First-principles data

Crystal & Case & Method & Remark & E_a relative to separately adsorbed reactants [eV] \\
\hline
reaction NH* + O* → OH* + N* on Al/Cu-terminated η2-CuAl(001) (axes b < c < a) & - & r2SCAN+rVV10//rev-vdW-DF2 & the same calculation in rev-vdW-DF2 missed its lab check & 1.24 \\
reaction Ir(C2H4)2(acac)* + O* → Ir(C2H4)2* + CH3C(O)2CHC(CH3)O* on Ir(111) precovered with 7.4 O per nm² & 1.61 nm² cell, acac: acetylacetonate & optB88-vdW//rev-vdW-DF2 & the same calculation in rev-vdW-DF2 missed its lab check on clean surfaces' barriers; only an estimate, as no saddle converged & 2.29 \\
surface step CpRh(cod)* + O* → CpRh(cyclo[CH₂CH₂CHCHCH₂CHCHCH])* + OH* on the Rh(100) surface & cod: 1,5-cyclooctadiene & RPBE//rev-vdW-DF2 & a lower path, on which other bonds change too, may exist & 1.82 \\
reaction HfCp(NH)Cl3* + H* → HfCp(NH)Cl2* + HCl* on Hf/N-terminated HfN(100) & - & rev-vdW-DF2 & this method missed its lab check; only an estimate, as no saddle converged; a reactant or product has no intact minimum & 3.37 \\
the reaction MoH2(EtCp)2* + O* → MoH2(cyclo[C(CH2CH2)CHCHCHCH])(EtCp)* + OH* on Mo(110) precovered with 9.1 O per nm² & 1.75 nm² cell & optB88-vdW//rev-vdW-DF2 & the same calculation in rev-vdW-DF2 missed its lab check on clean surfaces' barriers; an adsorbate's ring lies on the surface, and has nearly left its metal & 2.57 \\
the reaction CCHCH2CHCCHCH2CO* + O* → CCHCH2CHCCHCHCO* + OH* on Pt(111) & - & r2SCAN+rVV10//rev-vdW-DF2 & the same calculation in rev-vdW-DF2 missed its lab check & 1.43 \\
reaction Ti(N(CH3)2)2Cl2* + H* → Ti(N(CH3)2)2Cl* + HCl* on Si-terminated C49-TiSi2(021) (axes a < c < b) & - & rev-vdW-DF2 & this method missed its lab check & 1.50 \\
the reaction Al(CH3)3* + ZrCl4* → Al(CH3)3Cl* + ZrCl3* on Al-terminated D023-ZrAl3(110) & - & optB88-vdW//rev-vdW-DF2 & the same calculation in rev-vdW-DF2 missed its lab check & 1.53 \\
MoI₄* + Si* → MoI₃* + SiI* on Si-terminated tetragonal MoSi₂(112) with a Si precoverage of 16.9 per nm² & lateral cell area: 1.24 nm² & RPBE//rev-vdW-DF2 & the surface itself rearranges; the layer rearranges into a lower form than its reference; the layer has a lower arrangement that the search missed; the barrier may be too high, as the path starts above the reactants' lowest state & 1.04 \\
formation of adsorbed HN(CH₃)₂ from Al(N(CH₃)₂)* and H*, leaving Al*, on the Al-terminated NiAl(100) facet & - & rev-vdW-DF2 & this method missed its lab check; the saddle is only one stage's, and another may be higher; DFT didn't follow the whole path & 1.42 \\
reaction Ru(C6H6)(chd)* + O* → Ru(cyclo[CH2CHCHCHCHCH])(C6H6)* + OH* on Ru(10-11) & chd: 1,3-cyclohexadiene & optB88-vdW//rev-vdW-DF2 & the same calculation in rev-vdW-DF2 missed its lab check & 2.19 \\